Simulation summary

LiPbSb in P4/nmm was studied in PET-OMAD-S+D3(BJ) (machine-learned potential), where its modulus of rigidity (Hill average) equals 16.54 GPa, its Young's modulus (Voigt–Reuss–Hill average) equals 44.09 GPa, its single-crystal elastic constant C11 equals 68.37 GPa, its single-crystal elastic constant C12 equals 35.27 GPa, its single-crystal elastic constant C13 equals 29.84 GPa and its single-crystal elastic constant C33 equals 69.00 GPa.
GaSc2Al2N5 in C2 was studied in DFT (PBEsol), where its modulus of rigidity (Hill average) equals 65.00 GPa, its Young's modulus (Voigt–Reuss–Hill average) equals 173.3 GPa, its highest Γ-point phonon frequency of the simulation cell equals 666.5 cm-1, its mixing energy relative to GaAl4N5 and GaSc4N5 in the I-4 structure equals 42.51 meV/atom, its ν_VRH equals 0.333 and its longitudinal acoustic velocity (polycrystalline average) equals 8.149 km/s.
CsRbMg2Cl6 in Fm-3m was studied in DFT (PBEsol), where its modulus of rigidity (Hill average) equals 21.26 GPa, its Young's modulus (Voigt–Reuss–Hill average) equals 53.01 GPa, its highest Γ-point phonon frequency of the simulation cell equals 281.7 cm-1, its mixing energy relative to RbMgCl3 and CsMgCl3 in the Pm-3m structure equals 0.766 meV/atom, its ν_VRH equals 0.247 and its longitudinal acoustic velocity (polycrystalline average) equals 4.459 km/s.
Within PET-OMat-S (machine-learned potential), SrMgZrPt2 in I-4m2 is found to have a modulus of rigidity (Hill average) of 29.65 GPa, a Young's modulus (Voigt–Reuss–Hill average) of 79.65 GPa, a single-crystal elastic constant C11 of 112.2 GPa, a single-crystal elastic constant C12 of 67.39 GPa, a single-crystal elastic constant C13 of 66.19 GPa and a single-crystal elastic constant C33 of 142.2 GPa.
Within DFT (PBEsol), RbBiSTe in R3m is found to have a modulus of rigidity (Hill average) of 18.05 GPa, a Young's modulus (Voigt–Reuss–Hill average) of 45.81 GPa, a single-crystal elastic constant C11 of 60.34 GPa, a single-crystal elastic constant C12 of 18.50 GPa and a single-crystal elastic constant C13 of 21.73 GPa.
AlB4P4Sb in Imm2 was studied in PET-OMAD-S (machine-learned potential), where its modulus of rigidity (Hill average) equals 79.98 GPa, its Young's modulus (Voigt–Reuss–Hill average) equals 198.8 GPa, its ν_VRH equals 0.243, its empirical Vickers hardness estimate equals 12.08 GPa, its longitudinal acoustic velocity (polycrystalline average) equals 7.998 km/s and its polycrystalline shear wave velocity equals 4.662 km/s.
Pd4NiAu in P4/mmm was studied in MACE-MPA-0 (machine-learned potential), where its modulus of rigidity (Hill average) equals 49.66 GPa, its Young's modulus (Voigt–Reuss–Hill average) equals 134.2 GPa, its single-crystal elastic constant C11 equals 222.9 GPa, its single-crystal elastic constant C12 equals 88.25 GPa, its single-crystal elastic constant C13 equals 136.9 GPa and its single-crystal elastic constant C33 equals 188.0 GPa.
Within PET-MAD-S 1.6 (machine-learned potential), Ti2GaC in R-3m is found to have a modulus of rigidity (Hill average) of 99.01 GPa, a Young's modulus (Voigt–Reuss–Hill average) of 240.0 GPa, a single-crystal elastic constant C11 of 279.4 GPa, a single-crystal elastic constant C12 of 69.24 GPa, a single-crystal elastic constant C13 of 62.80 GPa and a single-crystal elastic constant C33 of 303.1 GPa.